DFT results

compound; case; theory; remark; formation energy with μ_Sn set to the energy of an isolated Sn atom [eV]
interstitial Sn atom in organosilicate glass (SiCOH) with 25% CH2 bridges; charge +2, Fermi level at mid-gap, mean over cells' lowest sites; DD-PBE0 on r2SCAN geometries; "not checked against measurements; the glass is a bond-switching model"; 0.63